DFT results

Mn2V3O8 in C2/m, Bi_Mn defect, 1 in 4 / PBEsol / density of states within about 0.4 eV of the Fermi energy 0.501 states/eV per atom / spin polarization near the Fermi level 58.74 % / total spin magnetic moment of the cell 19.87 Bohr magnetons / max. atomic spin moment ms 4.064 Bohr magnetons
AsP3 in R3m / BEEF-vdW / density of states within about 0.4 eV of the Fermi energy 0.183 states/eV per atom
VSnS4 in P2/c, neutral S-on-Sn antisite, 24-atom cell / TASK / density of states within about 0.4 eV of the Fermi energy 0.285 states/eV per atom / spin polarization near the Fermi level 94.34 % / total spin magnetic moment of the cell 4 Bohr magnetons / max. atomic spin moment ms 1.679 Bohr magnetons
Ti3TaCo8 in P-4m2, Fe_Co defect (site 1 of 2), 6.25% Fe / r2SCAN (remark: doubtful) / density of states within about 0.4 eV of the Fermi energy 1.123 states/eV per atom / spin polarization near the Fermi level -27.78 % / total spin magnetic moment of the cell 15.95 Bohr magnetons / max. atomic spin moment ms 2.273 Bohr magnetons
Co4Si5 in P21/m, Au substituting for Co (site 1 of 4), 1 in 16 / PBEsol / density of states within about 0.4 eV of the Fermi energy 0.312 states/eV per atom
TiMo2RuN4 in P-3m1 / AM05 / density of states within about 0.4 eV of the Fermi energy 0.638 states/eV per atom
InAlPSb in P3m1 / LDA / density of states within about 0.4 eV of the Fermi energy 0.131 states/eV per atom
Yb4Rh7Sb6 in Im-3m, Pb_Sb defect, 1 in 24 / PBEsol (remark: doubtful: two programs disagree under PBEsol) / density of states within about 0.4 eV of the Fermi energy 3.825 states/eV per atom